Simulation summary

| compound | method | remark | distance to the nearest Si atom (at the easiest hop's saddle) [Å] | height above the clean surface's outermost atom (at the easiest hop's saddle) [Å] | Bader charge (at the easiest hop's saddle) [e] | magnitude of its Hirshfeld spin moment (at the easiest hop's saddle) [μB] |
|---|---|---|---|---|---|---|
| isolated S adatom on clean β-Si₃N₄(0001) | r2SCAN+rVV10 | the surface is metastable, as it has a lower form | 2.23 | 0.75 | -0.43 | 0.00 |